low-density amorphous InGaZnO₄ (5.53 g/cm³), O atom (bonded to 2 In, 1 Ga and 1 Zn; 3.91 Å from the defect) at an O vacancy (charge 0; the missing O was bonded to 1 In, 1 Ga and 2 Zn; nearest metals In at 1.9 Å, Zn at 2.0 Å, Zn at 2.2 Å, Ga at 2.3 Å and Zn at 3.6 Å) | LAK on r2SCAN geometries (remark: such values missed their lab check; a learned potential made the glass) | ¹⁷O C_Q -3.38 MHz
a free-standing (110) film of 4 cation layers cut from α-PbO2-type (Pbcn) GeO2, indexed on a 4.3 × 5.3 × 4.8 Å cell, bare | r2SCAN+rVV10 (remark: not checked against measurements; the k-mesh can miss a band edge) | ionisation potential averaged over the two faces 7.96 eV | electron affinity E_vac − EC (avg. of both sides) 5.55 eV | computed energy band gap (counting any surface states) 2.41 eV
Be-doped wurtzite ZnO with Be on 25% of cation sites, (0001) film, +1% biaxial strain, one Zn₃₆Be₁₂O₄₈ SQS | DFT (r2SCAN) (remark: not checked against measurements) | square of the thickness-mode electromechanical coupling factor kt 7.0 %
aqueous cleavage of the Si-O bond of Si(OCH3)2(CH2OC(O)(C(CH3)(=CH2)))-OCH3 by OH⁻, associative attack at 1 molar etchant, with 3 more water molecules included explicitly | LC-ωPBE-D3(BJ)/SMD//B3LYP-D4 (remark: this method missed its lab check; the change with temperature is unreliable) | log10 of the pseudo-first-order Eyring rate constant per bond in s⁻¹ at 80 °C and 1 mol/L etchant 1.9
short-circuited Mo(110)/Pca2_1-Hf₀.₅Zr₀.₅O₂(001)/Mo(110) heterostructure, 8 cation planes thick, ordered alloy, bcc Mo strained to fit the film, abrupt single-domain model, polarization counted from cubic fluorite, polarized from bottom to top, with one O moved from the film's outermost layer into the electrode at the top interface, one per 79 Å², neutral cell | r2SCAN+rVV10 (remark: not checked against measurements) | nearest Zr-to-vacancy distance (relaxed) 2.26 angstrom | nearest O-to-vacancy distance (relaxed) 2.15 angstrom | nearest Mo-to-vacancy distance (relaxed) 2.10 angstrom | nearest Hf-to-vacancy distance (relaxed) 2.35 angstrom | distance from the moved O to the nearest Mo (after relaxation) 1.99 Å
alpha-quartz SiO₂ (P3₂21, #154), complex formed by C on the Si site and Hf on the Si site, charge +1, C1 symmetry, atom: the defect's C, with 3 O as neighbours | DFT (r2SCAN) | largest wavenumber from the one-atom partial Hessian (rest of the lattice frozen) 1355 cm-1 | second-highest vibrational wavenumber from the single-atom partial Hessian (all other atoms frozen) 1262 cm-1 | lowest principal Einstein frequency of the atom with the rest of the lattice held fixed 723 cm-1
bare Cu(111) slab, Si atom (in Cl5Si2; bonded to 3 Cl and Si) of reacted Si2Cl6 (split into Cl5Si2 (on Cu) and Cl (on Cu)), areal coverage of 1.14 per square nanometer | PBEsol ΔSCF on r2SCAN+rVV10 geometries (remark: its lab check passed, but had no case like this; other products may be lower) | Fermi-referenced Si 2p3/2 XPS binding energy calibrated to a single measured peak 101.95 eV
gas-phase dissociative electron attachment e⁻ + MoCl4(NEtMe) → MoCl4⁻ + NEtMe | ωB97M-V//ωB97X-D3(BJ) (remark: not checked against measurements) | thermochemical threshold Eth(0 K) -1.22 eV
F atom occupying the N lattice site of a freestanding h-BN single layer | r2SCAN+rVV10 (remark: depends on the cell's size; a lower bound, as the guest's own compounds aren't counted; not checked against measurements) | ΔEf, neutral charge state, B-rich, F supplied by F₂ gas -0.56 eV | ΔEf, neutral charge state, N-rich, F supplied by F₂ gas 2.13 eV
alpha-Al₂O₃, Ir in an interstitial position, net magnetization 1 μB (q = +2), 0 μB (q = +1) | DFT (r2SCAN) (remark: this method missed its lab check) | (+1/+2) thermodynamic transition level above the valence band edge 3.78 eV | (+1/+2) thermodynamic transition level below the conduction band edge 3.37 eV
5-layer stack of WSe2 in AbA CaC BcB CbC BaB stacking, sites labeled bottom to top, uppercase for anions and lowercase for cations | optB86b-vdW (remark: not checked against measurements) | out-of-plane distance between the interfacial atomic planes of layers 1 and 2 from the bottom 3.198 angstrom | out-of-plane distance between the interfacial atomic planes of layers 2 and 3 from the bottom 3.198 angstrom | out-of-plane distance between the interfacial atomic planes of layers 3 and 4 from the bottom 3.188 angstrom | out-of-plane distance between the interfacial atomic planes of layers 4 and 5 from the bottom 3.199 angstrom
N₂ on EtCp-precovered Ru(0001) (1.9 EtCp/nm²), simulation cell of 1.59 nm² in the surface plane | RPBE//rev-vdW-DF2 (remark: the same calculation in rev-vdW-DF2 missed its lab check on clean surfaces) | energy of adsorption (negative = exothermic) -0.17 eV